| formula | space group | theory | result |
|---|---|---|---|
| Cu2MgGeSe4 | Pmn21 | r2SCAN+rVV10 | bulk modulus 65 GPa |
| Ti3WC4 | P63/mmc | r²SCAN | volume 10 Å³/atom |